Within r2SCAN meta-GGA, GaHfBO5 [P-1, #2] is found to have an atomic volume of 10.2 Å³/atom.
Cr3Ni3Pd [C2/m, #12] was studied in r2SCAN meta-GGA, where its formation energy equals -0.01 eV atom⁻¹.